First-principles data

| Formula | System | Method | Remark | Result |
|---|---|---|---|---|
| clean Si(111)-2×2 with adatoms | band of the rock of SiH2 bonded to C and Si (mixed with the motion of the slab's own bonds; one mode per cell) at the reacting site after the step SiH3CH3(g) → SiH2CH3* + H* (at an adatom and the nearest rest atom (bare Si and bare Si)), 1.5 nm² per periodic cell | PBEsol | the product may have lower forms | harmonic vibrational wavenumber ν̃ 421 cm^-1 |
| hydroxylated m-ZrO2(-111) at a bridging OH coverage of 4.5 nm⁻² | C atom (bonded to H and 2 O, and to O of the surface) of intact adsorbed HCOOH, 0.75 nm⁻² coverage | HSE06 ΔSCF on r²SCAN+rVV10 geometries | its lab check passed, but had no case like this; at best metastable, as a reacted form is lower; a bond of the surface opens | C 1s core-electron binding energy (CEBE) from the adsorbate-free substrate's vacuum level on a scale anchored to one measured line 293.82 eV |
| the gas-phase dissociative electron attachment e⁻ + BH2Br → BH2⁻ + Br | - | r²SCAN-D4//ωB97X-D3(BJ) | not checked against measurements; a ground state's spin is unsure | thermodynamic threshold (T = 0 K) 4.01 eV |
| the reaction Ti(N(CH3)2)2Cl2* + AlI3* → Ti(N(CH3)2)2Cl* + AlClI3* on Al-terminated Al3Ti(110) | - | optB88-vdW//rev-vdW-DF2 | the same calculation in rev-vdW-DF2 missed its lab check; the program warned about an electronic state; only an estimate, as no saddle converged; further bonds break past the saddle | ETS − EIS, with the reactants adsorbed separately as the initial state 1.34 eV |
| CH3NCH2 adsorbed on the Mo(110) surface | - | detailed balance with unit sticking on optB88-vdW//rev-vdW-DF2 | the same calculation in rev-vdW-DF2 missed its lab check on binding energies | common logarithm of the desorption rate coefficient k_des in s⁻¹ at 200 °C -9.5; common logarithm of the desorption rate coefficient k_des in s⁻¹ at 300 °C -4.8; common logarithm of the desorption rate coefficient k_des in s⁻¹ at 400 °C -1.5 |
| a-SiO2 with a surface OH coverage of 4.1 per nm² | N,N-dimethylaniline adsorbed, in-plane cell area 1.45 nm² | transition-state theory on HSE06-D3(BJ)//r²SCAN+rVV10 | not checked against measurements; one patch of a glass that a learned potential made; the slab has a lower form | Arrhenius activation energy of molecular desorption at 250 °C 1.07 eV; log10 k_des (k_des in s⁻¹) for desorption of the intact molecule at 150 °C 4.8; log10 k_des (k_des in s⁻¹) for desorption of the intact molecule at 250 °C 7.3; log10 k_des (k_des in s⁻¹) for desorption of the intact molecule at 350 °C 8.9; log10 k_des (k_des in s⁻¹) for desorption of the intact molecule at 450 °C 10.1 |
| F on O's site in amorphous In-Ga-Zn oxide (In:Ga:Zn = 1:4:1) | at an O site originally bonded to Ga at 1.90 Å, Ga at 1.90 Å, Ga at 1.92 Å, Fermi level at the conduction band minimum, against ½F2 and ½O2 | r²SCAN | a learned potential made the glass; not checked against measurements; one site in one model; may include the glass's own relaxation | formation energy of the defect in the +1 charge state -0.13 eV |
| rock salt MgO | substitutional C impurity at the Mg site | r²SCAN with HSE06 band edges | - | ZPL energy for electron capture by the +2 charge state 3.68 eV; Franck–Condon shift for electron capture at charge +2 2.19 eV; average phonon energy for electron capture in charge state +2 89 meV; lower-bound estimate of the Huang–Rhys parameter S for electron trapping in charge state +2 24.5; classical electron capture barrier for charge state +2 0.25 eV; luminescence band width at 300 K for capture of an electron by the defect with charge +2 1.07 eV |
| the gas-phase dissociative ionization e⁻ + NbI3 → NbI2 + I⁺ + 2 e⁻ | - | CCSD(T)//ωB97X-D3(BJ) | not checked against measurements; includes a large, rough spin-orbit shift | thermodynamic threshold (T = 0 K) 13.15 eV |
| Si dangling bond (backed by three N) near the interface of SiO2 on Si3N4 (model 2) | 5.4 Å into the amorphous Si3N4 from interface 1, Fermi level at the VBM of amorphous Si3N4, against H2 molecules | HISS | one site in one model; not checked against measurements | defect formation energy from the H-passivated site, charge state +1 -0.76 eV; defect formation energy from the H-passivated site, charge state 0 1.50 eV |
| 4H-SiC | H interstitial defect, in the lowest-energy configuration along its migration path | r²SCAN | a rival form or path lies close; not checked against measurements | relaxation volume for q = +1, EF at the VBM 2.1 Å³; trace of the relaxation volume tensor for q = +1, EF at the CBM 2.5 Å³ |
| reaction Al(EtCp)(CH3)2* → Al(CH3)2* + (EtCp)* on Al/Ni-terminated NiAl(110) | - | r²SCAN+rVV10//rev-vdW-DF2 | this method puts whole depositions too far uphill | reaction energy for separately adsorbed reactants and products -0.30 eV |
| 180° domain wall on the (21-30) plane in wurtzite Ga0.935Sc0.065N | IDB* structure, kink-kink separation 2.5 cells, kink-mediated wall motion using the existing kinks, one random occupation of 216 sites | r²SCAN+rVV10 | - | single-domain lattice constant a 3.198 angstrom; c-axis length of the single-domain crystal 5.188 angstrom |
| adsorbed HF on bare Pd(111) | associative (non-dissociative) adsorption at 0.95 nm⁻² | r²SCAN+rVV10 | - | shortest non-bonded adsorbate H to surface Pd distance 2.51 angstrom; largest change in F-H bond length on adsorption 0.019 angstrom |
| alpha-GeTe | substitutional N impurity at the Te site, atoms exchanged with reservoirs of the pure elements | HSE06 | not checked against measurements | E_form (EF at midgap) 1.48 eV; most stable charge state with the Fermi level at midgap -1 e; ΔEf(q = -1) with the Fermi energy at the VBM 1.84 eV |
| non-crystalline SiOCN with 11 atom % H (represented by Si40O40N18C10H14) | reaction Si-N + HF → Si-F + H-N of one molecule with one Si-N bond, at one 1.75 Å bond picked for a low product, with the attacked Si bonded to 2 O and 2 N, and the leaving N to 3 Si at angles of 125° and 126° to the bond, with the molecule beside it, before it reacts | r²SCAN+rVV10 | the glass is a bond-switching model | Si–N distance for the scissile bond (attacked to departing atom) 1.79 angstrom; interatomic distance from the attacked Si center to the F of the reacting molecule 3.20 angstrom; distance of the transferred hydrogen atom from the molecule's fluorine atom 0.97 angstrom; distance between the leaving-group nitrogen and the transferring hydrogen 1.73 angstrom |